Computed values

PBE+D3(BJ) predicts that As2Cl2GeSi [C2, #5] (+1.5% isotropic strain within the (001) plane) has a volume of 30 Å³ per atom.

GGA-PBE gives TiBrCl [P4/nmm] a largest spin moment on one atom of 1.636 μB.

r²SCAN predicts that tetragonal OSZr (+3% strain applied along the [110] axis) has an electron effective mass of 0.45 electron masses.

PET-OMAD-S (machine-learned potential) gives BaTiAg2Sb4 [P4mm] a lowest optical phonon at the zone centre (negative if imaginary) of 33.32 cm⁻¹.

PBE+D3(BJ) gives SeS2 [C2] (-1% biaxial strain in the (010) plane) an energy relative to the unstrained cell of 0.986 meV/atom and a mean in-plane stress, positive in tension of -0.672 GPa.

PBE+D3(BJ) predicts that F4Pb [I4/mmm, #139] has a static dielectric constant of 10.

GGA-PBEsol predicts that Co2IrNi [P3m1, #156] has a magnetic moment of 1.0 μB per atom.

GGA-PBEsol predicts that AuCdLu6 [Pm-3, #200] (P = 6 GPa) has a volume of 22 Å³ per atom.

MACE-MPA-0 (machine-learned potential) predicts that MgO6PbSn2 [P4/mmm, #123] has a formation energy of -1.6 eV per atom.

LDA predicts that O6SrTi3 [P4/mmm, #123] has a magnetic moment of 0.2 μB per atom.

r²SCAN predicts that Ca2ZrHfO6 [P4/mmm] (remark: doubtful: it includes the strain energy of another functional's geometry) has a formation energy of -3.5 eV per atom.

AM05 gives Hf2N [P42/mnm, #136] ((001) plane strained biaxially by +3.6%, remaining dimensions unchanged) a density of states within about 0.2 eV of the Fermi level of 0.440 states/eV per atom.